Calculated properties

## regular In–O bond near the interface between amorphous InGaZnO<sub>4</sub> and amorphous Al<sub>2</sub>O<sub>3</sub> on top of it, 3.3 Å into the amorphous InGaZnO4 from interface 2, total charge 0, reaction: In-O + H2O → In-OH + H-O
RPBE results
remark: one path at one site in one model; may include a change elsewhere in the stack; not checked against measurements
E<sub>a</sub>,fwd: 0.61 eV

## Hf<sub>0.5</sub>Zr<sub>0.5</sub>O<sub>2</sub> (polar orthorhombic Pca2₁) doped with Be on 3.12% of the cation sublattice and charge-balanced by vacancies on 1.56% of O sites, stress-free, one quasi-random Zr16Hf15BeO63 cell, uniform polarization reversal with the polar and spacer layers swapping roles
r2SCAN+rVV10 results
remark: not checked against measurements; another path to the same state is lower
energy barrier to polarisation reversal, ΔE<sub>b</sub>: 108.1 meV per formula unit

## indium zinc oxide (amorphous, 1 In per 3 Zn), Zn atom (bonded to 4 O; 3.37 Å from the defect) at an O vacancy (charge +2; the missing O was bonded to 1 In and 3 Zn; nearest metals Zn at 2.1 Å, In at 2.2 Å, Zn at 2.3 Å, Zn at 2.4 Å and In at 3.4 Å)
HSE06 on r2SCAN geometries results
remark: such values missed their lab check; a learned potential made the glass; includes a lasting rearrangement of the glass
zinc-67 quadrupolar coupling C_Q: -20.4 MHz

## Ga<sub>2</sub>O<sub>3</sub> with an amorphous structure, O atom (bonded to 3 Ga; 3.01 Å from the defect) at an O vacancy (charge +2; the missing O was bonded to 3 Ga; nearest metals Ga at 2.4 Å, Ga at 2.5 Å, Ga at 2.6 Å, Ga at 3.5 Å and Ga at 3.5 Å)
r²SCAN results
remark: such values missed their lab check; a learned potential made the glass; includes a lasting rearrangement of the glass
¹⁷O quadrupole coupling C_Q (eQV_zz/h): 5.16 MHz
EFG asymmetry parameter η: 0.30

## InGaZnO<sub>4</sub> [P2/m], V<sub>Ga</sub>, Ga and Zn ordered in rows, charge -2, spin 1/2, about Cs symmetry
r2SCAN on HSE06 geometries results
remark: this charge is never the stable one; a lower, rearranged state exists; the state is in doubt
total gallium spin population: -0.01 electrons
total indium spin population: 0.00 electrons
total oxygen spin population: 0.98 electrons
total zinc spin population: 0.03 electrons

## amorphous Al<sub>2</sub>O<sub>3</sub> surface with OH at an areal density of 7.2 nm⁻², surface O atom (bonded to H and 2 Al; donating an H bond to O; 2.6 Å below the adsorbate-free surface's top heavy atom) beside intact adsorbed HfI4, coverage 0.90 per nm²
r2SCAN on r2SCAN+rVV10 geometries results
remark: one small patch, and a learned potential made the glass; the surface is metastable, as it has a lower form; a bond of the surface opens
ground-state Bader charge of O: -1.55 e
Q<sub>Bader</sub> of O (final state, incl. core-hole charge): -0.94 e

## amorphous oxide with a metal composition of In:Ga:Zn = 4:1:1, O atom (neighbours Ga at 1.87 Å (which has 5 O), In at 2.08 Å (6 O), In at 2.14 Å (5 O); 2.56 Å from the defect) at an O vacancy (charge 0; the missing O was bonded to 3 In and 1 Zn; nearest metals In at 1.7 Å, In at 2.1 Å, Zn at 2.3 Å, In at 2.4 Å and Zn at 3.3 Å)
r2SCAN with half a core hole results
remark: such values missed their lab check; a learned potential made the glass; it may ionize in a larger cell
shift in the O K-edge absorption threshold with respect to the same atom without the defect: -0.24 eV
O K-edge XAS centroid shift vs. the same atom in the defect-free structure: -0.02 eV

## Pt(MeCp)Me3 adsorbed on bare TiN(111), ending in Ti, coverage 1.08 per nm², reacted: split into PtC7H10 (on Ti) and 2 × CH3 (on Ti), 4 Pt-C bonds opened
vdW-DF2 results
remark: the same calculation in r2SCAN+rVV10 missed its lab check; other products may be lower
reactive adsorption energy from the gas (negative if exothermic): -6.06 eV